DFT results

crystal & space group & functional & remark & alloy formation enthalpy from the I4/mmm parent compounds Rb2In3 and Rb2Al3 [meV per atom] \\
\hline
ordered Rb2Al2.5In0.5 & Imm2 & HSE06 & doubtful: the cell and its end members may not have kept one structure & 15.35 \\